formula	system	theory	remark	energy difference between the substitutional Mo–vacancy pair on Ir sites and the most stable state of Mo there [eV]
in-plane Mo diffusion at the Ir(111)/TiN(111) coincidence interface (Ti-terminated TiN)	16:13 supercell match, relative rotation 13.9°, with the strain (0.8% and 0.8%) applied to TiN	PBEsol	the same calculation in r2SCAN missed its lab check; an idealized interface; metastable, as the host can rebuild around the defect	1.51